## SiH4* → SiH3* + H* over RuSi(110) in the CsCl structure type, Ru/Si-terminated, carrying 2.1 TMM/nm², 0.97 nm² cell, tmm: trimethylenemethane
harmonic transition-state theory on optB88-vdW//rev-vdW-DF2 results
remark: the same calculation in rev-vdW-DF2 missed its lab check on clean surfaces' barriers
common logarithm of the rate constant of the back reaction in s⁻¹ per site, at 300 °C and unit coverages: 9.4
log10 of the probability of reaction per impinging gas molecule at 300 °C, provided the layer does not block it: 0.0

## interstitial H near the interface of Si2N2O on Si(001), 4.5 Å into the amorphous Si2N2O from interface 2, bonded to 1 N at charge +1, bonded to 1 N at charge -1
HSE06 results
remark: one site in one model; its rebonding leaves an atom further out short of a bond; the H stays a proton, with its electrons on the stack's own atoms; its depth differs with its charge
net spin moment, q = -1: 0.00 μB
H–N bond length, the shortest bond of the H atom, in charge state -1: 1.014 angstrom
q_IAO(H), charge state -1: 0.33 e

## a shorted capacitor of polar (Pca21) Hf0.5Zr0.5O2 (111) between Ir(111) electrodes, 10 cation planes thick, ordered alloy, fcc Ir strained to fit the film, abrupt single-domain model, polarization counted from cubic fluorite
LDA on r2SCAN+rVV10 geometries results
remark: the same calculation in HSE06 missed its lab check
electron SBH at the interface on the tail side of the polarization vector: 1.80 eV
n-type SBH (polarization into the interface): 1.92 eV
Schottky barrier for holes Φ_Bp (P away from the contact): 2.17 eV
p-type SBH (polarization into the interface): 2.04 eV

## cubic RuAl in Pm-3m, freestanding (110) thin film (t = 4.01 nm), thickness of 19 atomic planes
RPBE on rescaled r2SCAN geometries results
remark: a slightly lower magnetic state may exist
N(E_F): 0.902 states/(eV atom)

## the reaction H2O2* → OOH* + H* on Rh(111) precovered with 1.3 hfac per nm², 1.57 nm² cell, hfac: hexafluoroacetylacetonate
harmonic transition-state theory on RPBE//rev-vdW-DF2 results
remark: any barrier to entering the layer is left out; only an estimate, as no saddle converged; may be too fast, as any rise to the separated fragments isn't counted; a reactant or product has no intact minimum
log10 of the probability of reaction per impinging gas molecule at 300 °C, provided the layer does not block it: -9.7

## amorphous ternary oxide containing indium and gallium in a mole ratio of 1 to 5, O atom (bonded to 3 Ga; 3.08 Å from the defect) at interstitial H (charge -1; as a hydroxyl; nearest metals Ga at 2.2 Å, Ga at 2.3 Å, Ga at 2.3 Å, Ga at 2.6 Å and Ga at 2.7 Å)
r²SCAN results
remark: such values missed their lab check; a learned potential made the glass; metals trap two of the electrons, and in HSE06 such forms are almost never as stable as charge +1; includes a lasting rearrangement of the glass
C_Q(¹⁷O): 4.23 MHz
asymmetry parameter of the nuclear quadrupole interaction: 0.69

## the gas-phase dissociation Fe(CO)3(PH3) → Fe(CO)3 + PH3
CCSD(T)//ωB97X-D3(BJ) results
remark: not checked against measurements; some of this molecule's thresholds have a large triples correction; a ground state's spin is unsure; spin-contaminated
bond dissociation energy at 0 K: 1.38 eV

## amorphous ternary oxide containing gallium and zinc in a mole ratio of 2 to 1, O atom (bonded to 2 Ga and 2 Zn; 2.80 Å from the defect) at an O vacancy (charge 0; the missing O was bonded to 2 Ga and 1 Zn; nearest metals Ga at 1.4 Å, Ga at 1.5 Å, Zn at 2.1 Å, Zn at 3.1 Å and Ga at 3.1 Å)
r²SCAN results
remark: not checked against measurements; a learned potential made the glass; with the core hole its sign may differ
ΔE_B(O 1s, initial state) with respect to the pristine-film O average: 0.18 eV
O 1s binding energy shift without final-state effects, relative to the same atom in the absence of the defect: 0.20 eV

## cubic diamond (C), point defect Hg_C, charge 0, spin 1, about C2v symmetry, nucleus: C with 4 C at 1.53 to 1.58 Å, 3.8 Å from the atom with the most spin, mean of 2 alike
HSE06 results
isotropic HFCC for ¹³C: 6.17 MHz
¹³C anisotropic hyperfine parameter b (A∥ = a + 2b): 0.58 MHz
site spin magnetisation (Voronoi-cell integration): 0.010 electrons
atomic s spin population ρ_s (PAW sphere): 0.002 electrons
p-projected spin magnetization within the atom's PAW sphere: 0.005 electrons

## amorphous In-Ga oxide (In:Ga = 3:1), In atom (bonded to 5 O at 2.05 to 2.14 Å), defect-free, quenched sample 8
r²SCAN results
remark: such values missed their lab check, which had only other elements; a learned potential made the glass
¹¹⁵In quadrupole coupling C_Q (eQV_zz/h): -101 MHz
asymmetry parameter of the nuclear quadrupole interaction: 0.70

## amorphous Ta2O5 with 4.7 OH groups/nm², Hf atom (in C4H12HfN2; bonded to 2 N, and to 3 O of the surface) of the adsorbed product of the step O-H* + O-Hf(NMe2)3* → (O)2Hf(NMe2)2* + HNMe2 (earlier: Hf(NMe2)4 binds at O-H and loses NMe2 as HNMe2), adsorption density 0.79 nm⁻²
r2SCAN ΔSCF on r2SCAN+rVV10 geometries results
remark: not checked against measurements; one small patch, and a learned potential made the glass; the surface is metastable, as it has a lower form; the product may have lower forms; less sure for a transition metal in a compound
Hf 4f7/2 core-level binding energy shift relative to hafnium bonded to 4 nitrogen atoms in gas-phase tetrakis(dimethylamido)hafnium: 0.31 eV
initial-state Hf 4f7/2 CLS referenced to Hf bonded to 4 N in Hf(NMe2)4 vapor: 1.07 eV
hafnium 4f7/2 core-level shift, final-state component, relative to Hf bonded to 4 N in gaseous TDMAH: -0.76 eV

## H2O* + Cl* → HCl* + OH* over Mo(321) at an Cl precoverage of 7.2 per nm², A = 1.11 nm²
harmonic transition-state theory on optB88-vdW//rev-vdW-DF2 results
remark: the same calculation in rev-vdW-DF2 missed its lab check on clean surfaces' barriers
common logarithm of the rate constant of the forward reaction in s⁻¹ per site, at 200 °C and unit coverages: 4.9
common logarithm of the rate constant of the forward reaction in s⁻¹ per site, at 300 °C and unit coverages: 6.2
common logarithm of the rate constant of the forward reaction in s⁻¹ per site, at 400 °C and unit coverages: 7.2
common logarithm of the rate constant of the back reaction in s⁻¹ per site, at 300 °C and unit coverages: 9.9

## Nb 6-atom cluster on α-cristobalite SiO2(101) with 4.9 F per square nanometre
r2SCAN+rVV10 results
remark: this method missed its lab check; reactions weren't searched for, so a lower one may exist
energy difference E(surface bonds broken) − E(lowest intact form): -1.21 eV

## reaction Al(CH3CH(CH2)CH3)2(dmap)* → Al(CH3CH(CH2)CH3)(dmap)* + CH3CH(CH2)CH3* on Al/Cu-terminated η2-CuAl(001) (axes b < c < a), dmap: 1-dimethylamino-2-propoxide
rev-vdW-DF2 results
TS Al···C distance (bond cleavage): 2.86 angstrom
TS imaginary mode frequency with a frozen slab (absolute value): 77 cm-1
total net Bader charge of the adsorbed species in the TS geometry: -0.58 e
ZPE difference between transition state and initial state: 0.00 eV

## α-Al2O3 in R-3c, Ca on Al's site next to Zn on Al's site, charge -1, spin 1/2, about C1 symmetry, nucleus: Zn with 5 O at 1.90 to 2.25 Å, part of the defect, 2.33 Å from the atom with the most spin
r2SCAN on HSE06 geometries results
remark: the isotropic part lacks core polarization
⁶⁷Zn isotropic hyperfine interaction A_iso: -17.6 MHz
Zn-67 anisotropic HFCC A_dip (A∥ = A_iso + 2A_dip): -3.87 MHz

## monoclinic ZrO2, zirconium-site vanadium, defect charge -2, electron spin 3/2, point symmetry ~C1
PBEsol on HSE06 geometries results
summed spin population Σρ(O): 0.30 electrons
summed spin population Σρ(V): 2.49 electrons
summed spin population Σρ(Zr): 0.21 electrons

## tetragonal ZrSiO4 in I4_1/amd, point defect Ni_Si
r²SCAN results
remark: this charge state isn't settled
Bader charge of the Ni atom in charge state +2: 1.59 e
Bader charge of the Ni atom in charge state +1: 1.59 e
Bader charge of the Ni atom in charge state 0: 1.55 e

## oxidative addition reaction RuCl2(CO)2 + H2O → RuH(OH)Cl2(CO)2 in the gas phase
ωB97X-D3(BJ) results
Hirshfeld atomic charge q(Ru) in the product: 0.45 e

## InGaZnO4 with an amorphous structure, O atom (bonded to 1 In and 2 Ga; 2.65 Å from the defect) at an O vacancy holding one H (charge -1; as H on metal; the missing O was bonded to 1 In, 2 Ga and 1 Zn; nearest metals Ga at 1.5 Å, Zn at 1.7 Å, In at 2.4 Å, Ga at 2.5 Å and Ga at 2.9 Å)
LAK on r2SCAN geometries results
remark: such values missed their lab check; a learned potential made the glass; it may ionize in a larger cell; metals trap two of the electrons, and in HSE06 such forms are almost never as stable as charge +1
C_Q(¹⁷O): 4.35 MHz

## the reaction Ni(CH2CHCH2)(Cp)* → Ni(cyclo[CCHCHCHCH])(CH2CHCH2)* + H* on Al/Ni-terminated NiAl(110) precovered with 3.0 (Cp) per nm², 1.64 nm² cell
harmonic transition-state theory on RPBE//rev-vdW-DF2 results
remark: may be too fast, as any rise to the separated fragments isn't counted; the reactant is unbound in this method, so this means little
log10 k_fwd (s⁻¹) at 200 °C: -13.7
log10 k_fwd (s⁻¹) at 300 °C: -9.2
log10 k_fwd (s⁻¹) at 400 °C: -6.0

## bare AlN(10-10) surface, Cl atom (in Cl2HSi; bonded to Si) of reacted SiHCl3 (split into Cl2HSi (on Al and N) and Cl (on Al)), adsorption density 1.08 nm⁻²
HSE06 ΔSCF on r2SCAN+rVV10 geometries results
remark: its lab check passed, but had no case like this; other products may be lower
Cl 2p3/2 core ionization energy (relative to the vacuum level of the surface with no adsorbate, calibrated using one experimental peak): 204.79 eV

## PtAl2 in Fm-3m, La on Al's site
RPBE on r2SCAN geometries results
remark: not checked against measurements; may not be converged with the cell's size
defect formation energy of dissolved La, chemical potentials fixed by bulk La and bulk Al: 1.32 eV

## reaction Ru(EtCp)(dmpd)* → Ru(dmpd)* + (EtCp)* on Ru(10-15) precovered with 5.9 CO per nm², 1.69 nm² cell, dmpd: 2,4-dimethylpentadienyl
harmonic transition-state theory on RPBE//rev-vdW-DF2 results
remark: any barrier to entering the layer is left out; no saddle was found on the path; may be too fast, as any rise to the separated fragments isn't counted
log10 of the probability of reaction per impinging gas molecule at 300 °C, provided the layer does not block it: -13.3

## Si2Cl6 on an unpassivated Si0.5Ge0.5(100) film surface, buckled dimers, primitive (2×2) reconstruction, coverage 0.82 per nm², reacted: split into Si2Cl5 (on Ge) and Cl (on Si), 1 Si-Cl bond opened
r2SCAN+rVV10 results
remark: this method missed its lab check; one random arrangement of the alloy; other products may be lower
adsorption energy with surface reaction, referenced to the gas-phase molecule (exothermic negative): -2.45 eV

## Sb-substituted Zn2SnO4 (P4122) (6.25% Sn-site substitution, [Sb] = 7.7×10²⁰ cm⁻³), non-SOC calculation, ordered array of neutral impurities, host at its undoped r2SCAN lattice constants
LAK on r2SCAN geometries results
remark: the same calculation in HSE06 missed its lab check
calculated change in E_g on adding as many electrons to the undoped host in jellium: -0.004 eV
shift of the absorption edge to higher energy in the dopant-free host with the same number of extra electrons in jellium: 0.940 eV
optical effective mass m*_opt of the dopant-free host with as many extra electrons and a uniform neutralizing background: 0.399 m_e
unscreened plasma frequency of the undoped host with the same number of electrons in a jellium background: 1.63 eV

## amorphous MgSiO3, one He atom, at one cell's lowest site, centred 2.76 Å from the nearest atom of the undisturbed glass, closest contact He to O 2.77 Å
r2SCAN on r2SCAN+rVV10 geometries results
remark: not checked against measurements; a learned potential made the glass
energy of solution from the gas phase (negative if energetically favourable): 0.02 eV

## single Al adatom on the Mg(0001) surface
RPBE results
remark: the same calculation in r2SCAN+rVV10 missed its lab check on metal adatoms
adatom binding energy relative to the free atom (negative = bound): -1.862 eV

## gas-phase reaction [Cd(OEt)2]2 → 2 Cd(OEt)2
a collision-limit estimate on ωB97M-V//PBE0-D3(BJ) results
remark: not checked against measurements
log10 of an upper bound on the high-pressure rate constant in s⁻¹ at 200 °C: 0.9

## surface-hydroxylated bixbyite-structured In2O3(111) bearing 3.4 bridge-bonded OH per nm², C atom (in C12H33HfN4; bonded to 2 H, N and C; C-N 1.46 Å, C-C 1.52 Å; one of 2 alike) of reacted Hf(NEtMe)4 (turned into C12H33HfN4 (with H from the slab, on O)), adsorption density 0.56 nm⁻²
r2SCAN ΔSCF on r2SCAN+rVV10 geometries results
remark: its lab check passed, but had no case like this; other products may be lower
C 1s core ionization energy (relative to the vacuum level of the surface with no adsorbate, calibrated using one experimental peak): 289.96 eV

## W replacing Hf near the interface of an amorphous HfO2 layer on amorphous InGaZn4O7, 0.6 Å from interface 1 in a-HfO2, coordinated by 5 O
TASK results
remark: one site in one model; shallow levels aren't counted
Fermi-level-independent charge state in the band gap of amorphous InGaZn4O7: 2 e

## surface reaction SiH2Cl2* → SiH2Cl* + Cl* on the silicon-terminated (111) face of C54-phase TiSi2 at an initial CH3CH(CH3)O coverage of 4.4 per nm², A = 1.36 nm²
harmonic transition-state theory on optB88-vdW//rev-vdW-DF2 results
remark: the same calculation in rev-vdW-DF2 missed its lab check on clean surfaces' barriers; the surface itself rearranges; the layer rearranges into a higher form than its reference, and a lower one may exist; the layer has a lower arrangement that the search missed; counts from the reactant's rearranged layer; the top may be too high, as its layer is in a higher form than the reactant's; the search may have missed a lower arrangement of the layer; getting through the layer probably has a higher barrier
common logarithm of the rate constant of the back reaction in s⁻¹ per site, at 300 °C and unit coverages: 6.0

## amorphous solid W48B12N40, melt-and-quench structure, atoms held fixed
r2SCAN + Kubo-Greenwood on PBEsol geometries results
remark: this method missed its lab check on glasses; some light atoms bonded to each other; not fully relaxed; a learned potential made the glass
ρ(T → 0): 276 μΩ-cm